Computed values

With HISS, we obtain for interstitial O near the a-ZrO2/a-SiO2 interface (0.4 Å into the amorphous ZrO2 from interface 1, bonded to 1 O + 1 Zr at charge +2, bonded to 1 Si + 1 Zr at charge -2) (remark: one site in one model; the glass itself may hold the carrier; includes a wider rearrangement of the stack; not converged with the cell's size; the same calculation in HSE06 missed its lab check) a transition level above valence band of amorphous ZrO2 (+2/+1) of 0.97 eV. Calculations on interstitial O near the a-ZrO2/a-Al2O3 interface (5.5 Å into the amorphous Al2O3 from interface 1, bonded to 2 Al + 1 O at charge 0, bonded to 4 Al at charge -2) with hybrid DFT (HSE06) (remark: one site in one model; a metastable level; includes a wider rearrangement of the stack; this method missed its lab check) yield a transition level above valence band of amorphous ZrO2 (-1/-2) of 1.78 eV, a transition level below conduction band of amorphous ZrO2 (-1/-2) of 3.29 eV, a transition level above valence band of amorphous Al2O3 (-1/-2) of 1.64 eV and a transition level below conduction band of amorphous Al2O3 (-1/-2) of 3.80 eV.